Within r2SCAN on r2SCAN+rVV10 geometries, an O atom (in C4H10AlO; bonded to C and Al, and to W of the surface) of the adsorbed product of the step AlMe2(OiPr) → AlMe(OiPr)* + Me* on clean W(110) surface (adsorbed at a surface density of 0.88 × 10¹⁴ per cm²) (remark: the product may have lower forms) is found to have a ground-state partial charge on O from Bader analysis of -1.36 e, a net Bader charge of the core-ionized oxygen atom, core-hole charge included of -0.84 e and a Bader electrons gained by the adsorbate upon core-hole creation (overestimates the charge transfer) of 0.68.